DFT results

Task: estimate the ωB97M-V/SMD//B3LYP-D4 result for the first intermediate of Ga–P bond scission in Ga(OH)2(H2O)-PH2 (GaP cluster model) by H3PO4 in water (6 further explicit waters, etchant at 1 mol/L, a path on which the metal first binds the new group; at this point: with the bond whole and a new group other than water on the metal).
Answer: Ga-P Wiberg bond order (bond to the leaving group) 0.97, intrinsic atomic orbital charge on the central Ga 1.07 e and intrinsic atomic orbital charge on the leaving P -0.20 e